DFT results

compound & space group & system & functional & result \\
\hline
cubic Hf$_{8}$C$_{7}$ & Fm$\bar{3}$m & - & r²SCAN & formation enthalpy -1.03 eV per atom \\
CrVO4-type InPO$_{4}$ & Cmcm & (112) slab & r²SCAN & surface energy γ 0.69 J/m2 \\
NaCaVO4 & Cmcm & - & r²SCAN & modulus of rigidity (G) 38 GPa; Young modulus 98 GPa \\
hexagonal Fe$_{3}$Mn$_{2}$Ge & P6$_{3}$/mmc & (11$\bar{2}$2) slab & r²SCAN & vacuum work function 4.04 eV \\